DFT results

Compound  Case  Functional  Remark  Energy change on moving the solute from a substitutional site in bulk Ir to the segregation site [eV]
Al segregated at the Σ3 (112)[1-10] symmetric tilt grain boundary in fcc Ir  segregation site: most compressed Ir, boundary area per solute atom = 0.72 nm²  r²SCAN  this method missed its lab check  0.21